Calculated properties

According to r2SCAN meta-GGA, Sc2ZnAl5 in Pbam, #55 has an electrons per atom (filled shells, Sc 3d) of 2.3, a band centre from the Fermi level (filled shells, Sc 3d) of -1.97 eV, an electrons per atom (filled shells, Zn 3d) of 9.9, a band centre from the Fermi level (filled shells, Zn 3d) of -7.58 eV, an electrons per atom (filled shells, Al 3p) of 2.3 and a band centre from the Fermi level (filled shells, Al 3p) of -3.47 eV. According to r²SCAN+rVV10, C16H12CdN6S4 in P2_1/c, #14 has an electrons per atom (filled shells, H 1s) of 0.6, a band centre from the valence band top (filled shells, H 1s) of -6.83 eV, an electrons per atom (filled shells, S 3p) of 4.3 and a band centre from the valence band top (filled shells, S 3p) of -1.94 eV. At the r2SCAN meta-GGA level, ScRu2Sb in Fm-3m, #225 shows an electrons per atom (filled shells, Sc 3d) of 1.9, a band centre from the Fermi level (filled shells, Sc 3d) of -3.15 eV, an electrons per atom (filled shells, Ru 4d) of 7.6, a band centre from the Fermi level (filled shells, Ru 4d) of -3.00 eV, an electrons per atom (filled shells, Sb 5s) of 1.4 and a band centre from the Fermi level (filled shells, Sb 5s) of -11.61 eV. At the r2SCAN meta-GGA level, La2MnIr2 in Immm, #71 shows an electrons per atom (filled shells, Ir 5d) of 8.1 and a band centre from the Fermi level (filled shells, Ir 5d) of -2.57 eV. At the r2SCAN meta-GGA level, tetragonal scheelite BiVO4 shows an electrons per atom (filled shells, Bi 6s) of 1.8, a band centre from the valence band top (filled shells, Bi 6s) of -8.07 eV, an electrons per atom (filled shells, Bi 6p) of 1.1, a band centre from the valence band top (filled shells, Bi 6p) of -4.29 eV, an electrons per atom (filled shells, V 3d) of 2.9 and a band centre from the valence band top (filled shells, V 3d) of -3.61 eV. At the r2SCAN meta-GGA level, Hf2TiIn in I4/mmm, #139 shows an electrons per atom (filled shells, Hf 5d) of 3.1, a band centre from the Fermi level (filled shells, Hf 5d) of -1.53 eV, an electrons per atom (filled shells, Ti 3d) of 2.8, a band centre from the Fermi level (filled shells, Ti 3d) of -1.21 eV, an electrons per atom (filled shells, In 5s) of 1.1 and a band centre from the Fermi level (filled shells, In 5s) of -6.39 eV. According to r2SCAN meta-GGA, MnPd2Te3 in C2/m has an electrons per atom (filled shells, Te 5p) of 4.3 and a band centre from the Fermi level (filled shells, Te 5p) of -3.29 eV. According to r2SCAN meta-GGA, Sc4PdAg in F-43m, #216 has an electrons per atom (filled shells, Sc 3d) of 1.8, a band centre from the Fermi level (filled shells, Sc 3d) of -1.32 eV, an electrons per atom (filled shells, Pd 4d) of 9.2, a band centre from the Fermi level (filled shells, Pd 4d) of -3.87 eV, an electrons per atom (filled shells, Ag 4d) of 9.7 and a band centre from the Fermi level (filled shells, Ag 4d) of -5.39 eV. At the r²SCAN+rVV10 level, C2H8I6N4S2 in C2/c, #15 shows an electrons per atom (filled shells, S 3p) of 4.0, a band centre from the valence band top (filled shells, S 3p) of -2.79 eV, an electrons per atom (filled shells, I 5p) of 5.1 and a band centre from the valence band top (filled shells, I 5p) of -1.68 eV. At the r2SCAN meta-GGA level, CsCoIO6 in P312, #149 shows an electrons per atom (filled shells, O 2p) of 4.9 and a band centre from the valence band top (filled shells, O 2p) of -2.95 eV. According to r²SCAN+rVV10, Rb2BaCd2Se4 in C2/m has an electrons per atom (filled shells, Rb 4p) of 6.0, a band centre from the valence band top (filled shells, Rb 4p) of -10.77 eV, an electrons per atom (filled shells, Ba 5p) of 6.0, a band centre from the valence band top (filled shells, Ba 5p) of -12.17 eV, an electrons per atom (filled shells, Cd 4d) of 10 and a band centre from the valence band top (filled shells, Cd 4d) of -8.17 eV. At the r²SCAN+U level, KFeF3 in Cmmm, #65 shows an electrons per atom (filled shells, K 3p) of 6.0, a band centre from the valence band top (filled shells, K 3p) of -13.40 eV, an electrons per atom (filled shells, Fe 3d) of 6.1, a band centre from the valence band top (filled shells, Fe 3d) of -3.35 eV, an electrons per atom (filled shells, F 2p) of 5.8 and a band centre from the valence band top (filled shells, F 2p) of -5.23 eV. According to r²SCAN+U, Sn2MoO6 in P321 has an electrons per atom (filled shells, Sn 5s) of 0.6, a band centre from the valence band top (filled shells, Sn 5s) of -7.68 eV, an electrons per atom (filled shells, Sn 5p) of 0.9, a band centre from the valence band top (filled shells, Sn 5p) of -5.29 eV, an electrons per atom (filled shells, Mo 4d) of 3.7 and a band centre from the valence band top (filled shells, Mo 4d) of -3.60 eV. According to r²SCAN+U, Mg2Cr3O8 in P-1 has an electrons per atom (filled shells, Cr 3d) of 3.9, a band centre from the valence band top (filled shells, Cr 3d) of -3.38 eV, an electrons per atom (filled shells, O 2p) of 5.0 and a band centre from the valence band top (filled shells, O 2p) of -3.54 eV. According to r²SCAN+rVV10, K4AsBr in I4_1/amd, #141 has an electrons per atom (filled shells, Br 4p) of 5.8 and a band centre from the valence band top (filled shells, Br 4p) of -4.68 eV. According to r2SCAN meta-GGA, La10Sn3As3 in P-62m, #189 has an electrons per atom (filled shells, La 5d) of 2.1, a band centre from the Fermi level (filled shells, La 5d) of -1.64 eV, an electrons per atom (filled shells, La 4f) of 0.1, a band centre from the Fermi level (filled shells, La 4f) of -1.43 eV, an electrons per atom (filled shells, Sn 5s) of 1.3 and a band centre from the Fermi level (filled shells, Sn 5s) of -7.11 eV. At the r2SCAN meta-GGA level, CsK2OsO4 in I-4m2, #119 shows an electrons per atom (filled shells, O 2p) of 4.9 and a band centre from the valence band top (filled shells, O 2p) of -3.70 eV. According to r2SCAN meta-GGA, BaPd2Ge in Cmcm, #63 has an electrons per atom (filled shells, Ba 5p) of 6.0, a band centre from the Fermi level (filled shells, Ba 5p) of -14.17 eV, an electrons per atom (filled shells, Pd 4d) of 9.4, a band centre from the Fermi level (filled shells, Pd 4d) of -3.25 eV, an electrons per atom (filled shells, Ge 4s) of 1.5 and a band centre from the Fermi level (filled shells, Ge 4s) of -9.00 eV. According to r2SCAN meta-GGA, Pd7InS2 in I4/mmm, #139 has an electrons per atom (filled shells, S 3p) of 4.4 and a band centre from the Fermi level (filled shells, S 3p) of -5.93 eV. According to r2SCAN meta-GGA, Sc5GaAl4 in P4/mmm, #123 has an electrons per atom (filled shells, Sc 3d) of 2.0, a band centre from the Fermi level (filled shells, Sc 3d) of -1.94 eV, an electrons per atom (filled shells, Ga 4s) of 1.2, a band centre from the Fermi level (filled shells, Ga 4s) of -6.85 eV, an electrons per atom (filled shells, Ga 4p) of 2.4 and a band centre from the Fermi level (filled shells, Ga 4p) of -2.76 eV. According to r2SCAN meta-GGA, SnRuS in P2_1/c, #14 has an electrons per atom (filled shells, Sn 5s) of 1.5, a band centre from the Fermi level (filled shells, Sn 5s) of -6.86 eV, an electrons per atom (filled shells, Sn 5p) of 2.3, a band centre from the Fermi level (filled shells, Sn 5p) of -2.98 eV, an electrons per atom (filled shells, Ru 4d) of 7.3 and a band centre from the Fermi level (filled shells, Ru 4d) of -2.41 eV. At the r²SCAN+U+rVV10 level, V(C4O4)F·2H2O in P21/c shows an electrons per atom (filled shells, V 3d) of 3.0, a band centre from the valence band top (filled shells, V 3d) of -2.49 eV, an electrons per atom (filled shells, H 1s) of 0.4, a band centre from the valence band top (filled shells, H 1s) of -8.77 eV, an electrons per atom (filled shells, C 2p) of 2.2 and a band centre from the valence band top (filled shells, C 2p) of -6.26 eV. At the r²SCAN+U level, Tl3SrNi2F9 in P-3m1, #164 shows an electrons per atom (filled shells, F 2p) of 5.7 and a band centre from the valence band top (filled shells, F 2p) of -2.77 eV. At the r2SCAN meta-GGA level, Sc3MgO in Cmcm, #63 shows an electrons per atom (filled shells, Sc 3d) of 1.9, a band centre from the Fermi level (filled shells, Sc 3d) of -1.26 eV, an electrons per atom (filled shells, O 2p) of 5.0 and a band centre from the Fermi level (filled shells, O 2p) of -6.47 eV. According to r2SCAN meta-GGA, Ti4AlCN2 in P6_3/mmc, #194 has an electrons per atom (filled shells, N 2p) of 4.1 and a band centre from the Fermi level (filled shells, N 2p) of -5.26 eV. At the r2SCAN meta-GGA level, NbPd9Bi2 in P4/mmm, #123 shows an electrons per atom (filled shells, Nb 4d) of 3.9, a band centre from the Fermi level (filled shells, Nb 4d) of -3.52 eV, an electrons per atom (filled shells, Pd 4d) of 9.3, a band centre from the Fermi level (filled shells, Pd 4d) of -3.08 eV, an electrons per atom (filled shells, Bi 6s) of 1.7 and a band centre from the Fermi level (filled shells, Bi 6s) of -11.42 eV. At the r2SCAN meta-GGA level, BaMgPd2In4 in Amm2, #38 shows an electrons per atom (filled shells, Ba 5p) of 5.9, a band centre from the Fermi level (filled shells, Ba 5p) of -13.54 eV, an electrons per atom (filled shells, Pd 4d) of 9.4, a band centre from the Fermi level (filled shells, Pd 4d) of -3.17 eV, an electrons per atom (filled shells, In 5s) of 1.2 and a band centre from the Fermi level (filled shells, In 5s) of -5.56 eV. At the r2SCAN meta-GGA level, Hf2FeGe2 in C2/m, #12 shows an electrons per atom (filled shells, Hf 5d) of 3.1, a band centre from the Fermi level (filled shells, Hf 5d) of -2.51 eV, an electrons per atom (filled shells, Fe 3d) of 6.9, a band centre from the Fermi level (filled shells, Fe 3d) of -2.41 eV, an electrons per atom (filled shells, Ge 4s) of 1.3 and a band centre from the Fermi level (filled shells, Ge 4s) of -9.74 eV. At the r²SCAN+U level, Mn(VO)2(PO4)2 in P2_1/c, #14 shows an electrons per atom (filled shells, O 2p) of 5.0 and a band centre from the valence band top (filled shells, O 2p) of -4.16 eV. At the r2SCAN meta-GGA level, CaNiGa4 in Cmcm shows an electrons per atom (filled shells, Ni 3d) of 8.9, a band centre from the Fermi level (filled shells, Ni 3d) of -2.19 eV, an electrons per atom (filled shells, Ga 4s) of 1.2, a band centre from the Fermi level (filled shells, Ga 4s) of -6.21 eV, an electrons per atom (filled shells, Ga 4p) of 2.2 and a band centre from the Fermi level (filled shells, Ga 4p) of -3.36 eV. At the r2SCAN meta-GGA level, Zn2CrN3 in Cmc2_1, #36 shows an electrons per atom (filled shells, Zn 3d) of 9.9, a band centre from the Fermi level (filled shells, Zn 3d) of -6.60 eV, an electrons per atom (filled shells, Cr 3d) of 4.2, a band centre from the Fermi level (filled shells, Cr 3d) of -3.83 eV, an electrons per atom (filled shells, N 2p) of 4.4 and a band centre from the Fermi level (filled shells, N 2p) of -3.97 eV. At the r2SCAN meta-GGA level, K5BiO5 in C2/c, #15 shows an electrons per atom (filled shells, O 2p) of 5.1 and a band centre from the valence band top (filled shells, O 2p) of -0.94 eV.